Simulation summary

DD-PBE0 on HSE06 geometries gives an Ag-on-Zr substitution in monoclinic zirconium(IV) oxide (charge -2, spin 1/2, about C1 symmetry, nucleus: Zr with 7 O at 1.97 to 2.28 Å, 3.84 Å from the atom with the most spin) (remark: hardly checked against measurements for such a metal; the isotropic part is numerically unsure by about 3 MHz; the isotropic part lacks core polarization) an a_iso(⁹¹Zr) of -5.10 MHz.